First-principles data

the Ag2CaSiSe4(100) surface (I222) (7.0 Å thick film) was studied in r2SCAN (remark: doubtful: the cells may differ in a second way, such as a distortion that only some of them made, so their differences needn't come from the stated change), where its surface energy per unit area equals 0.23 J m⁻².
Within LDA, an Ir-for-Sn substitution in D019 SnTi3 (1 out of 6) is found to have an electronic density of states near the Fermi level (within about 0.4 eV) of 1.290 states/eV per atom.